Computed values

Formula  Space group  Case  Method  Remark  Result
single interstitial Zn atom in a-MgSiO3  -  q = 0, average of the lowest-energy sites of the cells  DD-PBE0 on r2SCAN geometries  not checked against measurements; a learned potential made the glass  solution energy relative to a free Zn atom 0.10 eV
zinc-blende InP  F-43m  O on P's site next to a vacancy of In, charge -1, spin 1/2, about Cs symmetry, nucleus: In with 4 P at 2.55 to 2.57 Å, 2.55 Å from the atom with the most spin  DD-PBE0 on HSE06 geometries  -  N↑ − N↓ in the atom's Voronoi cell 0.003 electrons